DFT results

r²SCAN+rVV10 predicts that Cs2NaSnSb2 (Ibam, #72) has a ratio of absorption cross-section to particle volume for a small sphere suspended in water at wavelengths of 400 to 700 nm of 11 μm²/μm³ and a ratio of absorption cross-section to particle volume for a small sphere suspended in water at wavelengths of 700 to 1350 nm of 3.5 μm²/μm³.
r2SCAN meta-GGA gives Y2Ir3AuGe4 (P-4m2, #115) a ratio of absorption cross-section to particle volume for a small sphere suspended in water at wavelengths of 400 to 700 nm of 22 μm²/μm³ and a ratio of absorption cross-section to particle volume for a small sphere suspended in water at wavelengths of 700 to 1350 nm of 5.8 μm²/μm³.
r2SCAN meta-GGA gives La3Rh8Pt (R-3m, #166) a ratio of absorption cross-section to particle volume for a small sphere suspended in water at wavelengths of 400 to 700 nm of 13 μm²/μm³ and a ratio of absorption cross-section to particle volume for a small sphere suspended in water at wavelengths of 700 to 1350 nm of 3.2 μm²/μm³.
r2SCAN meta-GGA gives MgNi3In2 (Cmmm, #65) a ratio of absorption cross-section to particle volume for a small sphere suspended in water at wavelengths of 400 to 700 nm of 20 μm²/μm³ and a ratio of absorption cross-section to particle volume for a small sphere suspended in water at wavelengths of 700 to 1350 nm of 8.5 μm²/μm³.